| Formula | Case | Theory | Remark | E_ads (negative for stable adsorption) [eV] |
|---|---|---|---|---|
| OH on Si-CH3-terminated α-cristobalite SiO2(101) (4.9 Si-CH3 per nm²) | coverage 0.61 per nm², intact | RPBE-D3//r2SCAN+rVV10 | not checked against measurements; at best metastable, as a reacted form is lower in r2SCAN+rVV10 | -0.32 |